Calculated properties

Within r²SCAN, nitrogen-site selenium (SeN) in InAlNSb [R3m] (14.3% Se substitution) is found to have an electronic density of states near the Fermi level (within about 0.4 eV) of 0.191 states/eV per atom.
InGaPAs [R3m] was studied in HSE06@PBE, where its calculated widest DOS gap near the Fermi level EF equals 0.750 eV and its calculated energy gap between occupied and unoccupied states equals 0.750 eV.
Aluminum-site germanium (GeAl) in GaAlP₂ [P4̄m2] (sublattice concentration 1/8) was studied in PBE, where its lattice parameter a equals 3.896 angstrom, its c equals 5.520 angstrom, its average nearest-neighbor distance at the 4-coordinate dopant site equals 2.422 angstrom and its ΔV_atom/V_atom equals 0.308 %.
The (010) facet of Ga₃AlAs₄ [Cm] (6.1-Å-thick slab) was studied in PBEsol, where its VBM depth below vacuum equals 5.38 eV.
Co₄NiPt₂Cu₅ [Pmm2] was studied in PBE, where its calculated density equals 11.27 g/cc, its average nearest-neighbor distance ⟨dNN⟩ equals 2.522 angstrom, its lattice parameter a equals 2.624 angstrom, its b equals 4.244 angstrom, its c equals 13.27 angstrom and its average distance d_avg from Ni to the 12 nearest atoms equals 2.603 angstrom.
The neutral phosphorus vacancy (VP) in NiAsP [Pca2₁] (24-atom simulation cell) was studied in r²SCAN, where its electronic density of states near the Fermi level (within about 0.4 eV) equals 0.243 states/eV per atom.
Within PBEsol, silver-site zinc (ZnAg) (site 2 of 3) in Ag₃Sb [Pmm2] (8.33% Zn doping, -0.5% biaxial strain in the (001) plane) is found to have an electronic density of states near the Fermi level (within about 0.4 eV) of 0.294 states/eV per atom.
Within LDA, the neutral boron self-interstitial (Bᵢ) in wurtzite BN (nitrogen-rich, 48 atoms/cell) (remark: doubtful: it includes the strain energy of another functional's geometry) is found to have a formation enthalpy of 15.20 eV.
A neutral fluorine interstitial defect (Fᵢ) in 1T-TiSe₂ [P3̄m1] (27-atom simulation cell) was studied in PBE+D3(BJ), where its electronic density of states near the Fermi level (within about 0.4 eV) equals 0.316 states/eV per atom.
The (100) surface of EuRh2As2 [I4/mmm] (4.0 Å film) was studied in r²SCAN, where its total magnetic moment per atom equals 1.36 Bohr magnetons per atom.
The (11-20) surface of BeGeAs2 [R3m] (5.7 Å film) was studied in PBEsol, where its workfunction equals 5.34 eV.
Within PET-OMat-S (machine-learned potential), the neutral tin vacancy (VSn) in SnSi₄C₅ [P3m1] (pure-element reservoirs, 40-atom supercell) is found to have a formation enthalpy of 3.79 eV.